DFT results

Rh self-diffusion along the Σ5 (310)[001] symmetric tilt grain boundary in fcc Rh | RPBE (remark: the same calculation in r2SCAN missed its lab check) | vacancy migration barrier along [001] (Rh vacancy) 0.76 eV | vacancy migration barrier along [1-30] (Rh vacancy) 0.77 eV | Rh self-interstitial Em ∥ [001] 0.23 eV | Rh self-interstitial Em ∥ [1-30] 0.21 eV